Calculated properties

Co on Dy's site in Dy2O3 (Ia-3) (on the 8a site with 6 O neighbours at a mean 2.28 Å) was studied in HSE06 (remark: a charge may not be stable; a further charge may be stable; this method missed its lab check), where its highest stable charge q equals 2 e and its minimum stable charge q_min equals -2 e.
Within DD-RSH-CAM, P on La's site in rhombohedral LaAlO3 (R-3c) (remark: a further charge may be stable) is found to have a highest stable charge q of 2 e and a minimum stable charge q_min of 0.00 e.
An Al dopant on an Y site in cubic yttrium oxide (lattice site of multiplicity 8 and Wyckoff letter a, bonded to 6 O, bond lengths averaging 2.28 Å) was studied in r²SCAN with HSE06 band edges (remark: a further charge may be stable), where its highest stable charge q equals 1 e.
A Cu dopant on a Zn site in Zn₄SeS₃ (P4̄3m, #215) (ordered alloy) was studied in r²SCAN with HSE06 band edges (remark: a further charge may be stable; this method missed its lab check), where its highest stable charge q equals 0.00 e and its minimum stable charge q_min equals -1 e.
Within HSE06, a Si dopant on a Sb site in Al₄Sb₃As (P4̄3m, #215) (ordered alloy) (remark: not checked against measurements) is found to have a highest stable charge q of 0.00 e and a minimum stable charge q_min of -1 e.
Within r²SCAN+rVV10 with HSE06 band edges, a Na dopant on a Hf site in 1T-hafnium disulfide (P3̄m1, #164) (remark: a charge may not be stable; a further charge may be stable) is found to have a highest stable charge q of 1 e.
Within HSE06, a Ge dopant on an Al site in InAl₃P₄ (P4̄3m, #215) (ordered alloy) (remark: a further charge may be stable; this method missed its lab check) is found to have a highest stable charge q of 1 e and a minimum stable charge q_min of 0.00 e.
Within r²SCAN+rVV10 with HSE06 band edges, a Ca dopant on an Al site in Al₂SbAs (P4̄m2, #115) (ordered alloy) (remark: a further charge may be stable; this method missed its lab check) is found to have a highest stable charge q of 0.00 e and a minimum stable charge q_min of -1 e.
A Rh dopant on a Ge site in Ge₄Se₃S (P1̄, #2) (chemically ordered alloy, 2i lattice site, coordination shell of 1 S and 2 Se with mean radius 2.53 Å) was studied in r²SCAN+rVV10 with HSE06 band edges, where its highest stable charge q equals 1 e.
Within HSE06, a F dopant on a Se site in alpha-bismuth selenide (Wyckoff position 6c, coordinated by 3 Bi at an average distance of 2.85 Å) (remark: a further charge may be stable; this method missed its lab check) is found to have a highest stable charge q of 1 e and a minimum stable charge q_min of 0.00 e.
Interstitial Au in Mg₃CdTe₄ (P4̄3m, #215) (ordered alloy) was studied in DD-RSH-CAM (remark: a lower state may be missing; this method missed its lab check), where its highest stable charge q equals 1 e and its minimum stable charge q_min equals -1 e.
Within DD-RSH-CAM, Gd on Hf's site in HfZrO4 (P21) (an ordered alloy) (remark: this method missed its lab check) is found to have a highest stable charge q of 1 e and a minimum stable charge q_min of -1 e.
Vanadium (V, which isn't a vacancy) on Mg's site in rutile MgF2 (P42/mnm) was studied in r²SCAN with HSE06 band edges (remark: this method missed its lab check), where its highest stable charge q equals 2 e and its minimum stable charge q_min equals 0.00 e.
Within r²SCAN+rVV10 with HSE06 band edges, interstitial Mn in hexagonal cadmium sulfide (remark: a lower state may be missing; a further charge may be stable) is found to have a highest stable charge q of 2 e and a minimum stable charge q_min of 0.00 e.
An Ir dopant on an In site in indium antimonide-I was studied in r²SCAN+rVV10 with HSE06 band edges (remark: this method missed its lab check), where its highest stable charge q equals 1 e and its minimum stable charge q_min equals 0.00 e.
A Ru dopant on an Al site in magnesium aluminate spinel was studied in HSE06 (remark: a further charge may be stable), where its highest stable charge q equals 2 e and its minimum stable charge q_min equals -1 e.